Ta3Nb2Ir (Cmmm)
functional: r2SCAN meta-GGA
shear modulus: 90.8 GPa
modulus of elasticity in tension: 240 GPa
Poisson's coefficient ν: 0.32
ρ: 14.8 g cm⁻³
bulk modulus (K): 225 GPa
universal anisotropy index (5G_V/GR + KV/KR − 6): 0.02